Computed values

With DFT (r2SCAN), we obtain for trigonal TaNb3Ni8 (P3m1, no. 156) a density of electronic states g(E) within roughly 0.4 eV on either side of the Fermi level of 1.276 states/eV per atom.
Calculations on cubic Hf4Ta4MnFe7 (P-43m, no. 215) with AM05 yield a density of electronic states g(E) within roughly 0.4 eV on either side of the Fermi level of 0.736 states/eV per atom, a spin polarization P close to the Fermi level of 37.99 % and a largest single-site spin moment (m_max) of 0.625 μB.
With DFT (PBEsol), we obtain for rhombohedral W2Co3NiSi6 (R3m, no. 160) a density of electronic states g(E) within roughly 0.4 eV on either side of the Fermi level of 0.479 states/eV per atom.
Calculations on Li7Nb12O24 (P-1) with DFT-LDA yield a density of electronic states g(E) within roughly 0.4 eV on either side of the Fermi level of 0.412 states/eV per atom.
With AM05, we obtain for trigonal Ni5BiIn9 (P31m, no. 157) a density of electronic states g(E) within roughly 0.4 eV on either side of the Fermi level of 0.458 states/eV per atom.
With vdW-DF-C09, we obtain for Cr3W6Mo2 (C2/m) a density of electronic states g(E) within roughly 0.4 eV on either side of the Fermi level of 0.722 states/eV per atom.
With DFT (PBEsol), we obtain for tetragonal Sr4ZnCd (P4/nmm, no. 129) a density of electronic states g(E) within roughly 0.4 eV on either side of the Fermi level of 0.865 states/eV per atom.
With N12, we obtain for triclinic Ni6Cu2Sn4BiSb (P1, no. 1) (on the lattice of Ni6Au2Sn4BiSb) a density of electronic states g(E) within roughly 0.4 eV on either side of the Fermi level of 0.491 states/eV per atom.
With DFT (PBEsol), we obtain for monoclinic LiMg3Hf4Co6 (Pm, no. 6) (remark: doubtful: the average over energy may be far from the value at the Fermi level itself, and can even change the other way) a density of electronic states g(E) within roughly 0.4 eV on either side of the Fermi level of 0.799 states/eV per atom.
Calculations on rhombohedral Al3B4N6As (R3m, no. 160) (+1.6% biaxial strain in the (0001) plane) with TPSS yield a density of electronic states g(E) within roughly 0.4 eV on either side of the Fermi level of 0.056 states/eV per atom, an energy difference ΔE with respect to the unstrained lattice of 6.147 meV/atom and an avg. in-plane stress (+ = tension) of 6.650 GPa.
Calculations on FeCo2Pt5 (Cmmm) with SOGGA yield a density of electronic states g(E) within roughly 0.4 eV on either side of the Fermi level of 1.173 states/eV per atom, a spin polarization P close to the Fermi level of -44.72 % and a largest single-site spin moment (m_max) of 3.054 μB.
Calculations on Sr3HfFe2O9 (P4/mmm) with TM yield a density of electronic states g(E) within roughly 0.4 eV on either side of the Fermi level of 0.221 states/eV per atom, a spin polarization P close to the Fermi level of -30.72 % and a largest single-site spin moment (m_max) of 2.971 μB.
Calculations on trigonal Nb3SnS5Se3 (P3m1, no. 156) (at 0.5 GPa) with TASK yield a density of electronic states g(E) within roughly 0.4 eV on either side of the Fermi level of 0.461 states/eV per atom.
With hybrid DFT (HSE06), we obtain for monoclinic NbW3Ni4Ge4 (Pm, no. 6) a density of electronic states g(E) within roughly 0.4 eV on either side of the Fermi level of 0.296 states/eV per atom.
With DFT (r2SCAN), we obtain for trigonal Nb2WSi3C6 (P3m1, no. 156) (+4.5% shear strain between [11-20] and [0001]) a density of electronic states g(E) within roughly 0.4 eV on either side of the Fermi level of 0.365 states/eV per atom, an energy difference ΔE with respect to the unstrained lattice of 4.425 meV/atom and a shear stress component of 2.539 GPa.
Calculations on tetragonal La3Ni2S6 (I4/mmm, no. 139) with DFT (PBEsol) yield a density of electronic states g(E) within roughly 0.4 eV on either side of the Fermi level of 0.564 states/eV per atom, a Voigt–Reuss–Hill shear modulus of 30.73 GPa, an E_VRH of 81.73 GPa, a C11 of 124.5 GPa, a C12 of 80.04 GPa and a C13 of 47.09 GPa.
Calculations on orthorhombic CaRuCuSi2 (F222, no. 22) (I-4m2 order) with HISS yield a density of electronic states g(E) within roughly 0.4 eV on either side of the Fermi level of 0.407 states/eV per atom.
Calculations on triclinic Nb2MoWS6Se2 (P1, no. 1) (-3% biaxial strain in the (001) plane, other dimensions held) with GFN1-xTB (tight binding) yield a density of electronic states g(E) within roughly 0.4 eV on either side of the Fermi level of 0.549 states/eV per atom, an energy difference ΔE with respect to the unstrained lattice of 13.73 meV/atom and an avg. in-plane stress (+ = tension) of -5.352 GPa.
Calculations on Ir5NiSi6 (C2/m) with DFT (PBEsol) yield a density of electronic states g(E) within roughly 0.4 eV on either side of the Fermi level of 0.238 states/eV per atom.
Calculations on trigonal W2V2STe7 (P3m1, no. 156) (+2% biaxial strain in the (0001) plane) with TM yield a density of electronic states g(E) within roughly 0.4 eV on either side of the Fermi level of 0.293 states/eV per atom, a spin polarization P close to the Fermi level of -10.86 % and a largest single-site spin moment (m_max) of 0.996 μB.
With DFT (PBEsol), we obtain for orthorhombic Cr2N (Pbcn, no. 60) a density of electronic states g(E) within roughly 0.4 eV on either side of the Fermi level of 1.103 states/eV per atom, a Voigt–Reuss–Hill shear modulus of 139.5 GPa, an E_VRH of 364.1 GPa, a Hill-averaged Poisson ratio of 0.305, a longitudinal sound velocity v_l (polycrystalline) of 8.411 km/s and a transverse wave speed c_T in a polycrystalline solid of 4.457 km/s. As measured, Cr2N (hexagonal, P-31m) has a Young's modulus of 313.8 GPa.
With DFT (r2SCAN), we obtain for Zr2MnCu (I4/mmm) a density of electronic states g(E) within roughly 0.4 eV on either side of the Fermi level of 0.738 states/eV per atom and an energy relative to the P4/mmm ordering with 33% unlike pairs of 31.11 meV/atom.
With hybrid DFT (HSE06), we obtain for monoclinic AuSn2Sb3 (Cc, no. 9) a density of electronic states g(E) within roughly 0.4 eV on either side of the Fermi level of 0.105 states/eV per atom.
Calculations on tetragonal Ti8Co3Cu5 (P4mm, no. 99) with DFT-LDA yield a density of electronic states g(E) within roughly 0.4 eV on either side of the Fermi level of 1.058 states/eV per atom, a spin polarization P close to the Fermi level of -3.39 % and a largest single-site spin moment (m_max) of 0.358 μB.